Simulation summary

1. InLi$_{2}$Na$_{3}$O$_{4}$ (C2): MACE-MPA-0 (machine-learned potential) (remark: doubtful: the cell and its end members may not have kept one structure) energy of mixing from Li5InO4 and Na5InO4 in the C2/m structure 60.39 meV/atom